Calculated properties

B3LYP-D4/C-PCM predicts that the second transition state in the aqueous cleavage of the Ga-P bond of Ga(OH)2(H2O)-PH2 (a cluster model of GaP) by acid hydrolysis with H3O⁺ (1 further explicit water, etchant at 1 mol/L, hydrolysis; at this point: Ga-P breaks) has a Ga-P distance (bond to the leaving group) of 3.743 Å and a magnitude of the imaginary frequency of 39 cm-1.
HSE06 on r²SCAN geometries gives an In atom (bonded to 5 O; 3.64 Å from the defect) at an O vacancy (charge 0; the missing O was bonded to 4 In; nearest metals In at 1.9 Å, In at 2.1 Å, In at 2.2 Å, Ga at 3.3 Å and In at 3.6 Å) in amorphous In-Ga oxide (In:Ga = 1:2) (remark: such values missed their lab check, which had only other elements; a learned potential made the glass) a quadrupole coupling C_Q of ¹¹⁵In of 120 MHz.
HSE06 hybrid DFT gives a vacancy on the Hf sublattice (VHf) in monoclinic hafnium oxide (net spin 0 μB at charge -2 and 1 μB at charge -3, in a metastable form at charge -3) (remark: one charge is never the lowest (negative U); such values missed their lab check) a relaxation energy (charge -3, from the geometry of charge -2) of 4.03 eV.
harmonic transition-state theory on optB88-vdW//rev-vdW-DF2 predicts that *MoOCl4 → *MoOCl3 + *Cl on Mo(110) predosed with chlorine to 8.0 atoms nm⁻² (1.12 nm² cell) (remark: the same calculation in rev-vdW-DF2 missed its lab check on clean surfaces' barriers; the layer rearranges into a higher form than its reference, and a lower one may exist; an adsorbed state may be short-lived; only an estimate, as no saddle converged; may be too fast, as any rise to the separated fragments isn't counted) has a log10 of the forward rate constant in s⁻¹ (200 °C) of 11.5, a log10 of the forward rate constant in s⁻¹ (300 °C) of 12.0 and a log10 of the forward rate constant in s⁻¹ (400 °C) of 12.4.
r2SCAN meta-GGA gives amorphous indium gallium oxide (In:Ga = 2:1 in atomic ratio) with interstitial hydrogen (charge -1, with H bonded to In at 1.74 Å, and 2.53 Å from the nearest O) (remark: a learned potential made the glass; this method's wavenumbers just missed their lab check) a highest harmonic wavenumber of H of 1733 cm-1 and a Bader charge of H of -0.38 e.
HSE06 (relaxed in HSE06) predicts that N on O's site in amorphous In-Ga-Zn oxide (In:Ga:Zn = 1:1:4) (at an O site originally bonded to Ga at 1.82 Å, Zn at 1.89 Å, Zn at 1.92 Å) (remark: a learned potential made the glass; not checked against measurements, and a related check on crystals missed; one site in one model) has an effective correlation energy U of 1.84 eV.
ωB97M-V/SMD//B3LYP-D4 predicts that HF-mediated Ge–O bond scission in the GeO2 model cluster GeF3-OGe(OH)3 in water (3 further explicit waters, etchant at 1 mol/L, associative path) (remark: this method missed its lab check; the change with temperature is unreliable) has a Gibbs energy barrier at 80 °C (largest rise from the reactants or any minimum reached first) of 33.4 kJ/mol and a log10 of the Eyring rate per bond in s⁻¹ (80 °C, 1 mol/L of etchant) of 7.9.
transition-state theory on optB88-vdW//r²SCAN+rVV10 gives the reaction [C2H5O]* + Mo(cht)(CO)3 → [C2H5O]Mo(cht)(CO)2* + CO (Mo(cht)(CO)3 = tricarbonyl(cycloheptatriene)molybdenum) at a full inhibitor layer of ethanol (bound by EtOH + OH* → C2H5O* + H2O; 5.4 per nm²), less one molecule per cell, on a-Al2O3 with a surface OH coverage of 7.2 per nm² (1.11 nm² cell, gas at 10 Pa) (remark: not checked against measurements; a spectator ligand has slipped on or left its metal; from a constrained structure, not a true saddle; one patch of a glass that a learned potential made; the slab has a lower form; with estimated vibrations) a Arrhenius activation energy of the reaction from the adsorbed state (250 °C) of 1.46 eV, a log10 of the rate constant of the reaction from the adsorbed state in s⁻¹ (250 °C) of -1.0, a log10 of the reverse rate constant in s⁻¹ (250 °C) of 10.5 and a log10 of the reaction probability per collision (250 °C) of -9.4.
LAK on r²SCAN geometries gives an O atom (bonded to 2 In, 1 Ga and 1 Zn; 3.52 Å from the defect) at interstitial H (charge -1; as H on metal; nearest metals In at 1.8 Å, Zn at 2.1 Å, In at 2.8 Å, Ga at 3.1 Å and Zn at 3.3 Å) in amorphous InGaZnO4 (cooled at 270 K/ps) (remark: such values missed their lab check; a learned potential made the glass; usually not the lowest form at this charge; includes a lasting rearrangement of the glass) a quadrupole coupling C_Q of ¹⁷O of 2.48 MHz.
HISS predicts that a substitutional Co impurity at the Ga site (CoGa) in wurtzite gallium nitride (P6_3mc, no. 186) (net spin 4 μB at charge 0 and 3 μB at charge -1) (remark: such values missed their lab check) has a relaxation energy (charge 0, from the geometry of charge -1) of 0.58 eV, a Huang Rhys factor (charge 0, from the geometry of charge -1) of 8.0, an effective phonon energy (charge 0, along the 0/-1 configuration coordinate) of 67 meV, a relaxation energy (charge -1, from the geometry of charge 0) of 0.58 eV, a Huang Rhys factor (charge -1, from the geometry of charge 0) of 8.3 and an effective phonon energy (charge -1, along the 0/-1 configuration coordinate) of 65 meV.
scalar-relativistic MP2 gives a neutral Ar atom interacting with a neutral Tl atom in vacuum (lowest electronic state found, head-on collision, by centre-of-mass energy) (remark: not checked against measurements) a distance of closest approach (at 300 eV) of 0.873 Å and a distance of closest approach (at 1000 eV) of 0.630 Å.
r²SCAN+rVV10 gives wurtzite GaN with Mg on 25% of the cation sites and Hf on 25% of the cation sites (stress-free, one quasi-random Ga24Mg12Hf12N48 cell) (remark: not checked against measurements) an electromechanical coupling kt² of 23.0 %.